Computed values

| crystal | space group | system | theory | remark | result |
|---|---|---|---|---|---|
| HfTiGe | P4/nmm | neutral Ti-on-Hf antisite, 24-atom cell | SCAN+rVV10 | - | N(E) within ~0.4 eV of EF 0.757 states/eV per atom |
| Ca2 Pt4 Sc1 Si3 | C222, orthorhombic | Si_{Pt}^{×} (site 2 of 3), pure-element reservoirs, 30-atom supercell | r2SCAN-L | doubtful: it includes the strain energy of another functional's geometry | E_form 1.72 eV |
| Ba1 Ni4 O8 | R-3m, rhombohedral | Sn_{Ni} (site 1 of 2), site fraction 1/8 | LDA | - | total spin moment ms of the cell 3.96 μB; highest spin magnetic moment among all atomic sites 0.669 μB |
| Al2 Fe5 Si1 | Fmmm, orthorhombic | In_{Si}, site fraction 1/4 | PBEsol | doubtful | ΔE_sub 3.41 eV |
| indium bismuthide | P4/nmm, tetragonal | Co_{In}, site fraction 1/16 | PBEsol | - | N(E) within ~0.4 eV of EF 0.468 states/eV per atom |
| C7 Nb3 Ta1 Ti3 | R3m, rhombohedral | - | HSE12s | - | N(E) within ~0.4 eV of EF 0.234 states/eV per atom |
| Nb1 Ru3 | I4/mmm, tetragonal | - | r2SCAN | - | unit cell dimension a 3.859 angstrom; lattice parameter c 7.820 angstrom; crystal density 11.30 g/cm³; mean nearest-neighbour distance 2.729 angstrom; minimum nearest-neighbour distance 2.729 angstrom |
| Ti2Co2Cu | P4/mbm | (101) surface, 10.5 Å film | vdW-DF-cx | - | work function 3.30 eV |
| Sn4GeS4Se | Cm | Al substituting for Sn (site 1 of 4), 1 in 12 | rMS-RPBEl | - | computed E_LUMO − E_HOMO 0.000 eV |
| Al2 As5 B2 In1 | Cm, monoclinic | (010) facet, film thickness 3.8 Å | r2SCAN | - | computed VBM–CBM gap 1.63 eV |
| Mo2 Nb1 Se8 V1 | P-6m2, hexagonal | As_{Se} (site 4 of 4), site fraction 1/24 | r2SCAN+D3(BJ) | doubtful | N(E) within ~0.4 eV of EF 0.260 states/eV per atom; electron spin polarization in an energy window around EF 8.06 %; total spin moment ms of the cell 5.198 μB |
| Pt8 W1 | I4/mmm, tetragonal | - | r2SCAN+SOC | - | N(E) within ~0.2 eV of EF 0.847 states/eV per atom |
| Au6 Hf1 Mg5 | C2/m, monoclinic | - | PBEsol | - | B0 97 GPa |
| Al16 Ir7 Ti6 | Fm-3m, cubic | - | r2SCAN+rVV10 | doubtful | N(E) within ~0.4 eV of EF 0.499 states/eV per atom |
| ScTe3 | Cmcm | - | r2SCAN+D3(BJ) | - | unit cell dimension a 4.232 angstrom; b 24.91 angstrom; lattice parameter c 4.232 angstrom; crystal density 6.369 g/cm³; mean nearest-neighbour distance 2.993 angstrom; mean layer spacing 12.46 angstrom |
| As2 Ga7 P2 Sb3 | Cm, monoclinic | V_{Ga}^{×} (site 6 of 7), calculated in a cell of 42 atoms | r2SCAN+D4 | - | computed E_LUMO − E_HOMO 0.000 eV |
| Al3 Cu1 Nb2 | P63/mmc, hexagonal | - | PET-OMat-S (machine-learned potential) | - | C44 91.12 GPa; Poisson's ratio (Voigt–Reuss–Hill average) 0.217 |
| Hf4 Mg1 N5 | I4/m, tetragonal | - | MACE-MPA-0 (machine-learned potential) | - | average volume per atom 11.4 Å³ per atom |
| Br6 Cs2 Ta1 | P-3m1, trigonal | (0001) facet, film thickness 18.8 Å | PBEsol | - | surface energy γ 0.04 J/m² |
| In2TiO5 | Cmcm | neutral In vacancy, 48-atom cell | LDA | - | total spin moment ms of the cell 3 μB; highest spin magnetic moment among all atomic sites 0.672 μB |
| As1 O4 Pd1 | I41md, tetragonal | (110) facet, film thickness 9.2 Å | LDA | doubtful: it includes the strain energy of another functional's geometry | surface energy γ 0.87 J/m² |
| Ag2 Co3 Cu3 | P3m1, trigonal | - | MACE-MPA-0 (machine-learned potential) | - | Voigt–Reuss–Hill shear modulus 45.46 GPa; Hill Young's modulus EH 122.1 GPa; C11 218.1 GPa; C12 117.7 GPa; C13 71.08 GPa; C33 213.2 GPa |
| NaHfZr2O6 | Cm | - | PBEsol | - | formation energy per atom -3.13 eV atom⁻¹ |
| NbRuCo4 | F-43m | Ir substituting for Co, 1 in 16 | AM05 | - | N(E) within ~0.4 eV of EF 1.370 states/eV per atom; electron spin polarization in an energy window around EF -39.89 %; total spin moment ms of the cell 23.56 μB; highest spin magnetic moment among all atomic sites 1.474 μB |